When Zr2TiSe6 [C2/m, monoclinic] is calculated with r2SCAN+rVV10, the χ (monolayer) is 5.38 eV, the monolayer thickness t (top to bottom atomic plane) is 3.20 angstrom, the relaxation strain of the exfoliated layer is 0.0 %, the centre-to-centre layer separation in the crystal is 6.16 angstrom and the d_min (interlayer, atom to atom) is 3.67 angstrom.

We ran r2SCAN+rVV10 on CrTe3 [P21/c] and found that its χ (monolayer) is 4.71 eV, its M_tot (monolayer) is 3 μB per formula unit, its monolayer thickness t (top to bottom atomic plane) is 4.22 angstrom, its centre-to-centre layer separation in the crystal is 7.00 angstrom and its d_min (interlayer, atom to atom) is 3.94 angstrom.

When ThBrCl3 [Cmcm, orthorhombic] is calculated with r2SCAN+rVV10, the χ (monolayer) is 4.33 eV, the monolayer thickness t (top to bottom atomic plane) is 7.13 angstrom, the centre-to-centre layer separation in the crystal is 6.91 angstrom and the d_min (interlayer, atom to atom) is 3.69 angstrom.

When ordered Sn0.75Ge0.25Br2 [R-3m, rhombohedral] is calculated with r2SCAN+rVV10, the χ (monolayer) is 4.14 eV, the monolayer thickness t (top to bottom atomic plane) is 3.45 angstrom, the relaxation strain of the exfoliated layer is -0.4 %, the centre-to-centre layer separation in the crystal is 6.35 angstrom and the d_min (interlayer, atom to atom) is 3.81 angstrom.

When In2Sn2Se5 [C2/m, monoclinic] is calculated with r2SCAN+rVV10, the χ (monolayer) is 4.52 eV, the monolayer thickness t (top to bottom atomic plane) is 6.75 angstrom, the centre-to-centre layer separation in the crystal is 9.19 angstrom and the d_min (interlayer, atom to atom) is 3.44 angstrom.

When NaBiGeS3 [P21/m, monoclinic] is calculated with r2SCAN+rVV10, the χ (monolayer) is 3.65 eV, the monolayer thickness t (top to bottom atomic plane) is 9.85 angstrom, the centre-to-centre layer separation in the crystal is 10.94 angstrom and the d_min (interlayer, atom to atom) is 2.93 angstrom.

When Mn2Br3F [C2/m] is calculated with r2SCAN+U+rVV10, the χ (monolayer) is 3.06 eV, the monolayer thickness t (top to bottom atomic plane) is 4.39 angstrom, the centre-to-centre layer separation in the crystal is 6.95 angstrom and the d_min (interlayer, atom to atom) is 3.71 angstrom.

When WO2F2 [Cmcm, orthorhombic] is calculated with r2SCAN+rVV10, the χ (monolayer) is 5.94 eV, the monolayer thickness t (top to bottom atomic plane) is 3.61 angstrom, the centre-to-centre layer separation in the crystal is 4.17 angstrom and the d_min (interlayer, atom to atom) is 2.76 angstrom.

We ran r2SCAN+U+rVV10 on CsCrH2F6 [C2/c] and found that its χ (monolayer) is 4.03 eV, its M_tot (monolayer) is 3 μB per formula unit, its monolayer thickness t (top to bottom atomic plane) is 3.07 angstrom, its centre-to-centre layer separation in the crystal is 4.68 angstrom and its d_min (interlayer, atom to atom) is 2.50 angstrom.

When Sn2Sb2Te4S [P-3m1] is calculated with r2SCAN+rVV10, the χ (monolayer) is 4.19 eV, the monolayer thickness t (top to bottom atomic plane) is 14.33 angstrom, the relaxation strain of the exfoliated layer is -0.3 %, the centre-to-centre layer separation in the crystal is 17.28 angstrom and the d_min (interlayer, atom to atom) is 3.88 angstrom.

When Hg2Sn3S8 [C2/m, monoclinic] is calculated with r2SCAN+rVV10, the χ (monolayer) is 4.70 eV, the monolayer thickness t (top to bottom atomic plane) is 3.15 angstrom, the centre-to-centre layer separation in the crystal is 6.08 angstrom and the d_min (interlayer, atom to atom) is 3.01 angstrom.

We ran r2SCAN+rVV10 on IrBrF2 [C2/m, monoclinic] and found that its χ (monolayer) is 4.29 eV, its monolayer thickness t (top to bottom atomic plane) is 2.67 angstrom, its centre-to-centre layer separation in the crystal is 4.90 angstrom and its d_min (interlayer, atom to atom) is 3.11 angstrom.

We ran r2SCAN+rVV10 on C6H6CdN4O4 [P-1, triclinic] and found that its χ (monolayer) is 3.43 eV, its monolayer thickness t (top to bottom atomic plane) is 5.61 angstrom, its centre-to-centre layer separation in the crystal is 6.13 angstrom and its d_min (interlayer, atom to atom) is 1.70 angstrom.

When In2Te5 [C2/c, monoclinic] is calculated with r2SCAN+rVV10, the χ (monolayer) is 3.87 eV, the monolayer thickness t (top to bottom atomic plane) is 4.13 angstrom, the centre-to-centre layer separation in the crystal is 6.78 angstrom and the d_min (interlayer, atom to atom) is 3.87 angstrom.

When LiRuCl2F4 [P-421m, tetragonal] is calculated with r2SCAN+rVV10, the χ (monolayer) is 6.40 eV, the monolayer thickness t (top to bottom atomic plane) is 7.55 angstrom, the relaxation strain of the exfoliated layer is 0.0 %, the centre-to-centre layer separation in the crystal is 10.12 angstrom and the d_min (interlayer, atom to atom) is 3.54 angstrom.

When Ag2PdBr8 [C2/m, monoclinic] is calculated with r2SCAN+rVV10, the χ (monolayer) is 6.09 eV, the monolayer thickness t (top to bottom atomic plane) is 3.54 angstrom, the centre-to-centre layer separation in the crystal is 5.01 angstrom and the d_min (interlayer, atom to atom) is 3.68 angstrom.

We ran r2SCAN+rVV10 on InSiTe3 [P-31m, trigonal] and found that its χ (monolayer) is 4.38 eV, its monolayer thickness t (top to bottom atomic plane) is 3.78 angstrom, its relaxation strain of the exfoliated layer is 0.0 %, its centre-to-centre layer separation in the crystal is 7.21 angstrom and its d_min (interlayer, atom to atom) is 4.11 angstrom.

We ran r2SCAN+rVV10 on CrSI [Pmmn] and found that its χ (monolayer) is 5.07 eV, its M_tot (monolayer) is 3 μB per formula unit, its monolayer thickness t (top to bottom atomic plane) is 5.96 angstrom, its relaxation strain of the exfoliated layer is 0.0 %, its centre-to-centre layer separation in the crystal is 8.83 angstrom and its d_min (interlayer, atom to atom) is 4.16 angstrom.

When PdPTe [Pbcn] is calculated with r2SCAN+rVV10, the χ (monolayer) is 4.45 eV, the monolayer thickness t (top to bottom atomic plane) is 4.56 angstrom, the centre-to-centre layer separation in the crystal is 7.09 angstrom and the d_min (interlayer, atom to atom) is 3.53 angstrom.

When Mg3[BPO4(OH)3]2·6H2O [P-1, triclinic] is calculated with r2SCAN+rVV10, the χ (monolayer) is 0.96 eV, the monolayer thickness t (top to bottom atomic plane) is 11.05 angstrom, the centre-to-centre layer separation in the crystal is 9.60 angstrom and the d_min (interlayer, atom to atom) is 1.71 angstrom.

When Sb2OSe2 [C2/m, monoclinic] is calculated with r2SCAN+rVV10, the χ (monolayer) is 3.48 eV, the monolayer thickness t (top to bottom atomic plane) is 3.48 angstrom, the centre-to-centre layer separation in the crystal is 5.53 angstrom and the d_min (interlayer, atom to atom) is 3.55 angstrom.

When MgSb2F12 [P-1, triclinic] is calculated with r2SCAN+rVV10, the χ (monolayer) is 5.40 eV, the monolayer thickness t (top to bottom atomic plane) is 7.28 angstrom, the centre-to-centre layer separation in the crystal is 8.12 angstrom and the d_min (interlayer, atom to atom) is 2.81 angstrom.

When PaHS2 [R3m] is calculated with r2SCAN+rVV10, the χ (monolayer) is 5.50 eV, the monolayer thickness t (top to bottom atomic plane) is 3.27 angstrom, the relaxation strain of the exfoliated layer is 0.0 %, the centre-to-centre layer separation in the crystal is 6.27 angstrom and the d_min (interlayer, atom to atom) is 3.71 angstrom.

When PtTiSe4 [P2/m] is calculated with r2SCAN+rVV10, the χ (monolayer) is 5.14 eV, the monolayer thickness t (top to bottom atomic plane) is 3.02 angstrom, the centre-to-centre layer separation in the crystal is 5.97 angstrom and the d_min (interlayer, atom to atom) is 3.65 angstrom.